Computed values

W at the Σ11 (113)[1-10] symmetric tilt grain boundary in fcc Cu, 1.18 solute atoms per nm² / DFT (r2SCAN) (remark: this method missed its lab check) / min. E_seg, E(most stable segregation site) − E(most stable site in bulk Cu): -0.19 eV